crystal & case & theory & remark & result \\
\hline
oxygen vacancy near the interface between HfO$_2$ and In-terminated InP(001) & 1.2 Å into the amorphous HfO2 from interface 1, the upper cation-terminated (001) face of InP against HfO2, at a site bonded to 2 Hf + 1 In & DFT (r2SCAN) & one site in one model; a nearby site is lower; a lower state of another sort isn't counted; a lower structure may be missing; the same calculation in HSE06 missed its lab check & U_eff (q = +1) -0.14 eV \\
C interstitial near the amorphous Al$_2$O$_3$/amorphous InGaZn$_4$O$_7$ interface & in a-InGaZn$_4$O$_7$, 1.8 Å from interface 1, nearest neighbours 3 O (q = +4) and 1 O + 2 Zn (q = 0) & HISS & one site in one model; not converged with the cell's size; its depth differs with its charge; the same calculation in HSE06 missed its lab check & U_eff (q = +3) -1.33 eV; U_eff (q = +2) 2.07 eV; U_eff (q = +1) -1.19 eV \\
O interstitial near the amorphous Al$_2$O$_3$/amorphous In$_3$GaZn$_2$O$_8$ interface & located 1.4 Å from interface 2 within a-Al$_2$O$_3$, at q = +2 bonded to 1 Al + 2 O, at q = -2 bonded to 3 Al + 1 In & DFT (r2SCAN) & one site in one model; includes a wider rearrangement of the stack; the same calculation in HSE06 missed its lab check & U_eff (q = -1) -0.13 eV \\
Si on Hf's site near the interface of monoclinic HfO2(001) on amorphous SiO2 & 1.3 Å into the monoclinic HfO2 from interface 1, at a site bonded to 7 O & hybrid DFT (HSE06) & one site in one model; this method missed its lab check & U_eff (q = 0) 4.49 eV; U_eff (q = -1) -0.71 eV \\
interstitial H near the interface of Si3N4 on Si(111) & 0.6 Å into the amorphous Si3N4 from interface 1, bonded to 1 N at charge +1, bonded to 1 Si at charge -1 & HISS & one site in one model; its rebonding leaves an atom further out short of a bond; its depth differs with its charge; the same calculation in HSE06 missed its lab check & U_eff (q = 0) -3.40 eV \\
Al vacancy near the SiO$_2$/Al$_{0.25}$Ga$_{0.75}$N interface, polar faces of Al$_{0.25}$Ga$_{0.75}$N & 5.9 Å into the Al$_{0.25}$Ga$_{0.75}$N from interface 1, the metal face, (0001), of Al$_{0.25}$Ga$_{0.75}$N against SiO$_2$, site bonded to 4 N & TASK & one site in one model; the defect moves or rebonds away from this site; includes a wider rearrangement of the stack; not converged with the cell's size; an unsure charge correction; the same calculation in HSE06 missed its lab check & U_eff (q = +3) 0.95 eV \\
near-interface As vacancy at Al$_2$O$_3$ on As-terminated GaAs(001) & 6.5 Å into the GaAs from interface 1, the upper As-terminated (001) face of GaAs against Al2O3, at a site bonded to 4 Ga & DFT (r2SCAN) & one site in one model; the defect moves or rebonds away from this site; not converged with the cell's size; the same calculation in HSE06 missed its lab check & U_eff (q = -1) 0.25 eV; U_eff (q = -2) -0.30 eV \\
interstitial In near the interface in model 2 of a-SiO$_2$ on a-InGaZnO$_4$ & z = 0.6 Å into a-SiO$_2$ (z = 0 at interface 1), nearest bonded atoms 6 O at q = +3 and 6 O at q = +1 & DFT (r2SCAN) & one site in one model; includes a wider rearrangement of the stack; not converged with the cell's size; the same calculation in HSE06 missed its lab check & U_eff (q = +2) -1.33 eV \\